First-principles data

AlB<sub>2</sub>GaSb<sub>4</sub> (#38); vdW-DF2; formation energy per atom 0.3 eV per atom
Cu<sub>2</sub>InPt (#123); DFT-PBEsol; elastic tensor component C<sub>13</sub> 142.1 GPa; elastic tensor component C<sub>33</sub> 188.6 GPa; elastic tensor component C<sub>44</sub> 71.73 GPa; directionally averaged bare plasma frequency 6.649 eV; intraband plasma frequency ω<sub>p</sub> (E ∥ ab) 7.146 eV; Drude plasma frequency for light polarized along c 5.520 eV
IrMoTiV (#216); TPSS; N(E) within ~0.2 eV of E<sub>F</sub> 0.388 states/eV per atom; average v<sub>F</sub> 3.163 10⁵ m/s
Mo2Cr3Fe (R-3m), at 4 GPa; DFT-r2SCAN; N(E) within ~0.2 eV of E<sub>F</sub> 1.330 states/eV per atom
Ca<sub>2</sub>OPo (#129); DFT-HSE06 (remark: doubtful); directional harmonic mean hole mass ⟨1/m<sub>h</sub>*⟩⁻¹ 0.379 m_e
AlGaIr<sub>2</sub> (#123); MACE-MPA-0 (machine-learned potential); modulus of rigidity (Hill average) 80.34 GPa; Young's modulus (Voigt–Reuss–Hill average) 218.1 GPa; elastic tensor component C<sub>11</sub> 325.5 GPa; elastic tensor component C<sub>12</sub> 221.1 GPa; elastic tensor component C<sub>13</sub> 217.7 GPa; elastic tensor component C<sub>33</sub> 329.1 GPa
RbLiMgO2 (C2/m); DFT-PBEsol; formation energy per atom -2.0 eV per atom
Au<sub>5</sub>W (#155); SevenNet-0 (machine-learned potential); formation energy per atom 0.3 eV per atom